{"formula": "Cs4 K1 Ni1 O4", "sg": "P2_1/c", "xc": "r²SCAN+U", "average sound velocity vm [km/s]": 1.45, "longitudinal sound velocity along the fastest direction [km/s]": 3.21, "minimum sound velocity over all directions [km/s]": 0.97, "longitudinal acoustic impedance of the polycrystalline aggregate [MRayl]": 11.7, "Cahill–Watson–Pohl κL,min at room temperature [W m-1 K-1]": 0.33}
{"formula": "O9 Ta2 Ti2", "sg": "C2/m", "xc": "r²SCAN", "volume [Å³ per atom]": 14.2}
{"formula": "Ba1 F4 Sb4 Se8 Sr3", "sg": "P1", "xc": "DD-r²SCANH with spin-orbit coupling", "computed band gap [eV]": 1.59}
{"formula": "Ru1 Se1 Si1", "sg": "Pmn2_1", "xc": "HSE06", "minimum vertical separation between the two lowest conduction bands near the CBM (HSE06, up to 5 eV) [eV]": 0.19}